Relaxed structures from a DFT study of Nb on Si's site at the Si core of the Lomer edge dislocation in SiC (F-43m)

They can include metastable forms and reference structures, such as a clean host or a free molecule. Learned potentials proposed many of the starting structures, and made any amorphous part.

The defect in the dipole's cell (C280NbSi279, net moment 1 μB), relaxed in r2SCAN:
560
Lattice="15.3561 -15.482 -1.5404 15.3562 15.482 1.5401 0 0 12.3218" pbc="T T T"
Si 15.294 -13.831 0.003
C 13.908 -12.655 0.001
C 16.953 -12.734 0.004
Si 15.743 -9.397 0.002
Si 18.823 -9.416 0.027
Si 12.735 -9.319 0
Si 9.727 -9.208 0
C 14.276 -8.264 0
C 17.309 -8.296 0.005
C 20.439 -8.349 0
C 8.187 -8.195 0
C 11.27 -8.207 0
Si 6.65 -5.163 0
Si 9.728 -5.162 0
Si 12.737 -5.071 0
Si 15.734 -4.987 0.001
Si 18.823 -4.945 0.001
Si 21.967 -4.876 0.001
Si 25.121 -4.876 0.001
C 8.188 -4.177 0
C 5.178 -4.059 0
C 11.198 -4.059 0
C 14.166 -3.907 0
C 17.217 -3.86 0
C 20.341 -3.79 0.001
C 26.747 -3.79 0
C 23.543 -3.691 0.001
Si 7.043 -1.047 0
Si 9.344 -1.041 0
Si 4.17 -0.687 0
Si 12.208 -0.681 0
Si 1.108 -0.598 0
Si 15.256 -0.585 0
Si 18.357 -0.517 0
Si 28.722 -0.522 0
Si 21.549 -0.366 0
Si 25.531 -0.367 0
C 15.059 -14.912 1.542
Si 14.069 -11.566 1.541
Si 17.115 -11.634 1.544
C 18.755 -10.558 1.545
C 15.662 -10.49 1.54
C 12.676 -10.375 1.54
Si 8.188 -7.183 1.54
Si 11.273 -7.186 1.541
Si 14.287 -7.194 1.541
Si 17.324 -7.181 1.547
Si 20.438 -7.19 1.546
Si 23.553 -7.189 1.549
C 6.641 -6.176 1.54
C 9.735 -6.176 1.54
C 12.778 -6.118 1.54
C 15.787 -6.08 1.542
C 18.869 -6.072 1.542
C 21.991 -6.031 1.542
Si 8.19 -3.176 1.54
Si 5.251 -3.02 1.541
Si 11.129 -3.017 1.54
Si 14.045 -2.821 1.541
Si 17.099 -2.756 1.541
Si 20.256 -2.663 1.541
Si 26.826 -2.667 1.541
Si 23.54 -2.534 1.541
C 6.771 -2.05 1.541
C 9.606 -2.049 1.54
C 3.928 -1.761 1.541
C 12.449 -1.76 1.54
C 15.469 -1.671 1.54
C 18.563 -1.612 1.541
C 28.523 -1.615 1.541
C 21.773 -1.48 1.541
C 25.312 -1.481 1.541
Si 10.163 1.429 1.541
Si 13.336 1.595 1.54
Si 16.42 1.661 1.54
Si 19.437 1.758 1.54
Si 27.64 1.754 1.541
Si 22.252 2.085 1.541
Si 24.828 2.084 1.54
C 8.189 2.416 1.539
C 11.604 2.655 1.54
C 14.767 2.757 1.54
C 17.816 2.83 1.54
C 20.7 3.048 1.541
C 26.382 3.047 1.54
C 23.542 3.322 1.54
Si 9.768 5.951 1.544
Si 12.908 6.04 1.54
Si 15.985 6.084 1.54
Si 18.993 6.162 1.54
Si 22.001 6.274 1.54
C 11.305 7.132 1.541
C 14.42 7.179 1.54
C 17.455 7.218 1.54
C 20.46 7.275 1.54
Si 18.995 10.408 1.54
Si 12.907 10.532 1.541
Si 15.997 10.49 1.54
C 14.513 11.62 1.54
C 17.566 11.574 1.54
Si 6.263 1.405 1.551
Si 2.999 1.559 1.556
C 4.723 2.574 1.627
Si 6.66 5.987 1.562
C 8.209 7.135 1.551
Si 15.308 -13.825 3.081
C 13.915 -12.654 3.081
C 16.968 -12.727 3.081
Si 15.747 -9.396 3.082
Si 18.827 -9.434 3.088
Si 12.737 -9.32 3.081
Si 9.728 -9.208 3.081
C 14.277 -8.265 3.081
C 17.313 -8.302 3.082
C 20.432 -8.349 3.081
C 8.187 -8.195 3.081
C 11.27 -8.208 3.08
Si 6.65 -5.163 3.081
Si 9.728 -5.162 3.081
Si 12.737 -5.071 3.081
Si 15.733 -4.986 3.082
Si 18.823 -4.945 3.082
Si 21.966 -4.876 3.082
Si 25.12 -4.876 3.083
C 8.188 -4.177 3.081
C 5.178 -4.06 3.081
C 11.198 -4.059 3.081
C 14.166 -3.906 3.081
C 17.217 -3.859 3.081
C 20.34 -3.789 3.081
C 26.747 -3.789 3.082
C 23.543 -3.691 3.081
Si 7.044 -1.048 3.084
Si 9.343 -1.041 3.081
Si 4.171 -0.687 3.084
Si 12.207 -0.68 3.081
Si 1.11 -0.597 3.086
Si 15.255 -0.584 3.081
Si 18.357 -0.517 3.081
Si 28.724 -0.521 3.081
Si 21.549 -0.366 3.081
Si 25.531 -0.367 3.081
C 5.901 0.369 3.09
C 10.483 0.375 3.081
C 2.78 0.494 3.091
C 13.581 0.514 3.08
C 16.667 0.576 3.08
C 19.761 0.674 3.08
C 27.322 0.671 3.081
C 22.723 1.069 3.081
C 24.36 1.068 3.081
Si 8.193 3.583 3.085
Si 4.902 3.775 3.117
Si 11.473 3.762 3.08
Si 14.61 3.849 3.08
Si 17.657 3.916 3.08
Si 20.607 4.099 3.081
Si 26.476 4.099 3.08
Si 23.542 4.287 3.081
C 6.595 4.787 3.078
C 9.779 4.784 3.08
C 12.972 4.922 3.08
C 16.067 4.993 3.08
C 19.053 5.108 3.081
C 22.012 5.269 3.081
C 25.073 5.269 3.08
Si 11.298 8.282 3.082
Si 14.405 8.289 3.081
Si 17.443 8.285 3.08
Si 20.458 8.294 3.081
C 12.864 9.408 3.081
C 15.943 9.399 3.081
C 18.953 9.364 3.081
C 9.748 9.454 3.084
Si 14.628 12.718 3.081
Si 17.686 12.655 3.081
C 16.26 13.804 3.082
C 15.065 -14.909 4.621
Si 14.072 -11.565 4.621
Si 17.122 -11.631 4.621
C 18.76 -10.56 4.622
C 15.664 -10.49 4.621
C 12.677 -10.375 4.621
Si 8.188 -7.184 4.621
Si 11.273 -7.187 4.621
Si 14.288 -7.194 4.621
Si 17.325 -7.186 4.621
Si 20.436 -7.193 4.621
Si 23.544 -7.2 4.621
C 6.641 -6.177 4.621
C 9.735 -6.177 4.621
C 12.778 -6.118 4.621
C 15.788 -6.081 4.621
C 18.868 -6.073 4.621
C 21.989 -6.033 4.621
Si 8.191 -3.177 4.622
Si 5.251 -3.021 4.622
Si 11.128 -3.017 4.621
Si 14.044 -2.82 4.621
Si 17.098 -2.755 4.621
Si 20.256 -2.662 4.621
Si 26.828 -2.665 4.621
Si 23.54 -2.533 4.621
C 6.772 -2.052 4.623
C 9.605 -2.049 4.621
C 3.929 -1.762 4.623
C 12.448 -1.759 4.621
C 15.468 -1.671 4.621
C 18.563 -1.611 4.621
C 28.525 -1.614 4.621
C 21.773 -1.479 4.621
C 25.313 -1.48 4.621
Si 6.244 1.436 4.626
Si 10.149 1.434 4.621
Si 3.041 1.591 4.624
Si 13.332 1.597 4.62
Si 16.418 1.662 4.621
Si 19.437 1.758 4.621
Si 27.645 1.756 4.621
Si 22.253 2.085 4.621
Si 24.83 2.084 4.621
C 8.183 2.411 4.621
C 4.782 2.652 4.632
C 11.597 2.656 4.62
C 14.764 2.758 4.62
C 17.815 2.83 4.621
C 20.7 3.048 4.621
C 26.385 3.047 4.621
C 23.543 3.322 4.621
Si 9.753 5.947 4.622
Si 6.623 5.954 4.625
Si 12.903 6.039 4.62
Si 15.982 6.084 4.62
Si 18.992 6.161 4.621
Si 22.001 6.274 4.621
C 8.188 7.114 4.621
C 11.298 7.13 4.62
C 14.416 7.178 4.62
C 17.454 7.217 4.62
C 20.46 7.275 4.621
Si 18.995 10.408 4.621
Si 12.907 10.532 4.621
Si 15.996 10.49 4.621
C 14.513 11.619 4.622
C 17.566 11.574 4.621
Si 15.308 -13.825 6.16
C 13.915 -12.654 6.161
C 16.968 -12.727 6.161
Si 15.747 -9.396 6.16
Si 18.827 -9.434 6.155
Si 12.737 -9.32 6.161
Si 9.728 -9.208 6.161
C 14.277 -8.265 6.161
C 17.313 -8.302 6.161
C 20.432 -8.349 6.161
C 8.187 -8.195 6.161
C 11.27 -8.208 6.161
Si 6.65 -5.164 6.161
Si 9.728 -5.162 6.161
Si 12.737 -5.071 6.161
Si 15.734 -4.986 6.16
Si 18.823 -4.945 6.16
Si 21.966 -4.876 6.16
Si 25.121 -4.876 6.159
C 8.189 -4.178 6.161
C 5.178 -4.061 6.161
C 11.198 -4.059 6.161
C 14.166 -3.906 6.161
C 17.217 -3.859 6.161
C 20.34 -3.789 6.161
C 26.747 -3.789 6.16
C 23.543 -3.691 6.161
Si 7.041 -1.041 6.161
Si 9.341 -1.039 6.161
Si 4.178 -0.681 6.161
Si 12.204 -0.678 6.161
Si 1.119 -0.59 6.161
Si 15.254 -0.584 6.161
Si 18.356 -0.517 6.161
Si 28.727 -0.519 6.161
Si 21.549 -0.366 6.161
Si 25.533 -0.367 6.161
C 5.898 0.375 6.161
C 10.481 0.376 6.161
C 2.797 0.51 6.161
C 13.579 0.515 6.16
C 16.666 0.576 6.161
C 19.761 0.674 6.161
C 27.325 0.672 6.161
C 22.724 1.069 6.161
C 24.361 1.068 6.161
Si 8.189 3.582 6.161
Si 4.911 3.769 6.161
Si 11.47 3.763 6.16
Si 14.608 3.85 6.16
Si 17.656 3.917 6.161
Si 20.607 4.099 6.161
Si 26.477 4.099 6.161
Si 23.542 4.287 6.161
C 6.596 4.787 6.161
C 9.777 4.783 6.161
C 12.97 4.922 6.16
C 16.066 4.993 6.16
C 19.053 5.108 6.161
C 22.013 5.269 6.161
C 25.073 5.269 6.161
Si 11.294 8.28 6.161
Si 14.404 8.288 6.161
Si 17.443 8.284 6.161
Si 20.458 8.294 6.161
C 9.742 9.448 6.161
C 12.862 9.406 6.161
C 15.942 9.399 6.161
C 18.953 9.363 6.161
Si 14.629 12.719 6.162
Si 17.687 12.656 6.162
C 16.261 13.804 6.164
C 15.059 -14.912 7.699
Si 14.069 -11.566 7.701
Si 17.115 -11.634 7.698
C 18.756 -10.559 7.699
C 15.663 -10.49 7.702
C 12.676 -10.375 7.701
Si 8.188 -7.184 7.701
Si 11.273 -7.187 7.701
Si 14.287 -7.194 7.701
Si 17.324 -7.182 7.696
Si 20.438 -7.19 7.697
Si 23.553 -7.189 7.693
C 6.641 -6.176 7.701
C 9.735 -6.176 7.701
C 12.778 -6.118 7.701
C 15.787 -6.08 7.7
C 18.868 -6.073 7.701
C 21.991 -6.031 7.7
Si 8.191 -3.177 7.7
Si 5.251 -3.021 7.7
Si 11.128 -3.017 7.701
Si 14.045 -2.821 7.701
Si 17.099 -2.756 7.701
Si 20.256 -2.663 7.701
Si 26.827 -2.666 7.7
Si 23.54 -2.534 7.701
C 6.772 -2.053 7.699
C 9.606 -2.049 7.701
C 3.929 -1.763 7.699
C 12.449 -1.759 7.701
C 15.469 -1.671 7.701
C 18.563 -1.612 7.701
C 28.525 -1.614 7.7
C 21.773 -1.48 7.701
C 25.313 -1.48 7.701
Si 6.244 1.436 7.696
Si 10.149 1.434 7.7
Si 3.041 1.591 7.698
Si 13.332 1.597 7.701
Si 16.418 1.662 7.701
Si 19.437 1.758 7.701
Si 27.645 1.756 7.701
Si 22.253 2.085 7.701
Si 24.83 2.084 7.701
C 8.183 2.411 7.701
C 4.782 2.652 7.691
C 11.597 2.656 7.7
C 14.764 2.758 7.701
C 17.815 2.83 7.701
C 20.7 3.048 7.701
C 26.385 3.047 7.701
C 23.543 3.322 7.701
Si 9.753 5.947 7.7
Si 6.624 5.954 7.697
Si 12.903 6.039 7.7
Si 15.982 6.084 7.701
Si 18.992 6.161 7.701
Si 22.001 6.274 7.701
C 8.188 7.115 7.701
C 11.298 7.13 7.701
C 14.416 7.178 7.701
C 17.454 7.217 7.701
C 20.46 7.275 7.701
Si 18.995 10.407 7.701
Si 12.907 10.531 7.7
Si 15.996 10.49 7.701
C 14.513 11.618 7.701
C 17.566 11.573 7.701
Si 15.295 -13.831 9.239
C 13.908 -12.655 9.241
C 16.954 -12.734 9.238
Si 15.743 -9.397 9.24
Si 18.824 -9.416 9.216
Si 12.735 -9.319 9.241
Si 9.728 -9.208 9.241
C 14.276 -8.264 9.241
C 17.309 -8.296 9.238
C 20.439 -8.349 9.242
C 8.187 -8.195 9.241
C 11.27 -8.207 9.241
Si 6.65 -5.163 9.241
Si 9.728 -5.162 9.241
Si 12.737 -5.071 9.241
Si 15.734 -4.987 9.241
Si 18.823 -4.945 9.241
Si 21.967 -4.876 9.241
Si 25.121 -4.876 9.24
C 8.188 -4.177 9.241
C 5.178 -4.06 9.241
C 11.198 -4.059 9.241
C 14.166 -3.907 9.241
C 17.217 -3.86 9.242
C 20.341 -3.79 9.242
C 26.747 -3.79 9.241
C 23.543 -3.691 9.241
Si 7.044 -1.049 9.237
Si 9.343 -1.041 9.241
Si 4.172 -0.687 9.238
Si 12.207 -0.68 9.241
Si 1.111 -0.597 9.236
Si 15.255 -0.585 9.241
Si 18.357 -0.517 9.242
Si 28.724 -0.521 9.24
Si 21.549 -0.366 9.242
Si 25.531 -0.367 9.241
C 5.902 0.368 9.232
C 10.483 0.375 9.24
C 2.781 0.495 9.231
C 13.581 0.514 9.24
C 16.667 0.576 9.241
C 19.761 0.673 9.241
C 27.322 0.671 9.241
C 22.723 1.069 9.241
C 24.36 1.068 9.241
Si 8.194 3.583 9.237
Si 4.904 3.775 9.206
Si 11.473 3.762 9.24
Si 14.61 3.85 9.241
Si 17.657 3.916 9.241
Si 20.607 4.099 9.242
Si 26.476 4.099 9.241
Si 23.542 4.287 9.241
C 6.596 4.787 9.244
C 9.779 4.784 9.242
C 12.972 4.922 9.241
C 16.067 4.993 9.241
C 19.053 5.108 9.241
C 22.012 5.27 9.242
C 25.073 5.269 9.241
Si 11.298 8.282 9.24
Si 14.405 8.289 9.241
Si 17.443 8.285 9.241
Si 20.458 8.294 9.241
C 12.864 9.407 9.241
C 15.943 9.399 9.241
C 18.953 9.363 9.241
C 9.748 9.454 9.238
Si 14.629 12.718 9.24
Si 17.687 12.655 9.24
C 16.261 13.804 9.239
C 4.728 2.574 10.695
C 15.057 -14.913 10.782
Si 17.076 -11.654 10.783
Si 14.057 -11.569 10.782
C 15.646 -10.492 10.782
C 18.672 -10.518 10.784
C 12.67 -10.374 10.782
Si 8.188 -7.184 10.782
Si 11.273 -7.186 10.782
Si 14.287 -7.194 10.782
Si 17.326 -7.183 10.782
Si 20.439 -7.19 10.782
Si 23.553 -7.19 10.781
C 6.641 -6.176 10.782
C 9.735 -6.176 10.782
C 12.778 -6.118 10.782
C 15.788 -6.081 10.782
C 18.869 -6.074 10.782
C 21.992 -6.032 10.782
Si 8.191 -3.176 10.781
Si 5.251 -3.02 10.781
Si 11.129 -3.017 10.781
Si 14.046 -2.821 10.782
Si 17.099 -2.756 10.782
Si 20.256 -2.663 10.782
Si 26.827 -2.667 10.781
Si 23.54 -2.534 10.782
C 6.772 -2.05 10.781
C 9.606 -2.049 10.782
C 3.928 -1.761 10.781
C 12.45 -1.76 10.781
C 15.469 -1.671 10.781
C 18.563 -1.612 10.782
C 28.523 -1.615 10.781
C 21.773 -1.48 10.782
C 25.312 -1.481 10.781
Si 6.265 1.405 10.771
Si 10.163 1.429 10.781
Si 3 1.558 10.768
Si 13.336 1.595 10.781
Si 16.42 1.661 10.781
Si 19.437 1.758 10.782
Si 27.64 1.754 10.781
Si 22.252 2.085 10.782
Si 24.828 2.084 10.781
C 8.19 2.415 10.782
C 11.605 2.655 10.781
C 14.767 2.757 10.781
C 17.816 2.83 10.781
C 20.7 3.048 10.782
C 26.382 3.047 10.781
C 23.542 3.322 10.782
Si 6.66 5.987 10.76
Si 9.767 5.951 10.778
Si 12.908 6.04 10.781
Si 15.985 6.084 10.781
Si 18.993 6.162 10.782
Si 22.001 6.274 10.782
C 8.209 7.135 10.771
C 11.305 7.132 10.781
C 14.419 7.179 10.781
C 17.455 7.218 10.782
C 20.461 7.275 10.782
Si 18.996 10.408 10.781
Si 12.907 10.532 10.781
Si 15.997 10.49 10.781
C 14.513 11.619 10.781
C 17.566 11.574 10.781
C 5.899 0.374 12.322
C 10.485 0.374 12.321
C 2.783 0.5 12.323
C 13.582 0.514 12.321
C 16.667 0.576 12.322
C 19.761 0.673 12.322
C 27.321 0.671 12.322
C 22.722 1.069 12.322
C 24.359 1.068 12.322
Si 8.253 3.588 12.322
Nb 4.973 3.773 12.322
Si 11.491 3.762 12.321
Si 14.615 3.85 12.321
Si 17.659 3.916 12.322
Si 20.608 4.099 12.322
Si 26.472 4.099 12.322
Si 23.541 4.287 12.322
C 9.815 4.786 12.322
C 6.755 4.878 12.321
C 12.983 4.923 12.321
C 16.071 4.993 12.322
C 19.054 5.108 12.322
C 22.012 5.27 12.322
C 25.071 5.27 12.322
Si 11.299 8.282 12.322
Si 14.406 8.289 12.322
Si 17.444 8.285 12.322
Si 20.458 8.294 12.322
C 12.865 9.408 12.322
C 15.943 9.4 12.322
C 18.953 9.364 12.322
C 9.748 9.452 12.322
Si 14.628 12.718 12.321
Si 17.686 12.655 12.321
C 16.26 13.805 12.32
